Simulation summary

HSE predicts that orthorhombic MgZrO$_3$ [Amm2] has a calculated smallest direct gap of 4.028 eV and a median energy of the optical transitions of 10.04 eV.